Calculated properties

| compound | system | theory | remark | Hf 4f7/2 binding energy (referenced to the vacuum level of the adsorbate-free surface, calibrated to one measured line) [eV] |
|---|---|---|---|---|
| bare monoclinic HfO2(-111) | Hf atom (bonded to 4 N, and to 2 O of the surface) of intact adsorbed Hf(NEtMe)4, coverage 0.76 per nm² | HSE06 ΔSCF on r2SCAN+rVV10 geometries | its lab check passed, but had no case like this; its calibration, in a metal, may not carry over; less sure for a transition metal in a compound | 20.63 |
| SiO2(101) (α-cristobalite, single SiOH: 4.9 nm⁻²) | Hf atom (in C3H9HfO3; bonded to 3 O, and to 2 O of the surface) of the adsorbed product of the step O-H* + Hf(OMe)4 → O-Hf(OMe)3* + MeOH, coverage 0.61 per nm² | HSE06 ΔSCF on r2SCAN+rVV10 geometries | its lab check passed, but had no case like this; its calibration, in a metal, may not carry over; the product may have lower forms; less sure for a transition metal in a compound | 22.27 |